[HSE06] α-Al2O3 in #167, Co_Al defect, charge -2, spin 1, about C3 symmetry, nucleus: Al with 6 O at 1.77 to 2.02 Å, 3.18 Å from the atom with the most spin, mean of 3 alike: quadrupole coupling eQVzz/h of ²⁷Al = -6.26 MHz, field-gradient asymmetry η = 0.45, net spin on the atom (in its Voronoi cell) = 0.000 electrons
[PBEsol on HSE06 geometries] AlN (aluminum nitride), S_N defect, charge 0, spin 1/2, about Cs symmetry, nucleus: Al with 4 N at 1.86 to 1.90 Å, 4.99 Å from the atom with the most spin, mean of 2 alike (remark: the sign means little, as η is near 1): quadrupole coupling eQVzz/h of ²⁷Al = 2.20 MHz